DFT results

When the (110) surface of MgTb (Pm-3m) (8.0 Å film) is calculated with DFT-r2SCAN, the work function is 3.54 eV.
When a sheet of ZrSnS2Se2 (Pmn21) (1 layer) is calculated with HISS (remark: doubtful), the ionization potential is 7.00 eV.
We ran DFT-r2SCAN on monoclinic La8Sb4AsS3 (C2/m, #12) and found that its mean distance from As to its 6 nearest neighbours is 3.134 Å and its mean distance from Sb to its 6 nearest neighbours is 3.178 Å.
We ran DFT-PBEsol on neutral V(Hf) in hexagonal HfAuAl (P6_3/mmc, #194) (36-atom simulation cell) and found that its density of states within about 0.4 eV of the Fermi level is 0.537 states/eV per atom.
We ran vdW-DF3-opt1 on a monoclinic YSbS3(010) slab (P2_1/m, #11) (12.2 Å thick film) (remark: doubtful: it includes the strain energy of another functional's geometry) and found that its surface energy is 0.72 J/m2.
We ran vdW-DF-cx on a cubic TiVRuSn(110) slab (F-43m, #216) (8.9 Å thick film) and found that its magnetic moment is 0.70 μB/atom.
When Hf(Zr) in tetragonal ScZrAl (I4mm, #107) (1 of 9 replaced) is calculated with DFT-r2SCAN, the density of states within about 0.4 eV of the Fermi level is 0.755 states/eV per atom.
We ran PBEsol+SOC on a tetragonal NdTiGe(001) slab (P4/nmm, #129) (7.8 Å thick film) (remark: doubtful: the run may have ended in a false, metastable or unconverged electronic or spin state) and found that its work function is 2.56 eV.